Simulation summary

Ag2ScSbSe4 (space group Cmme, #67)
functional: r²SCAN
density of electronic states g(E) within roughly 0.4 eV on either side of the Fermi level: 0.130 states/eV per atom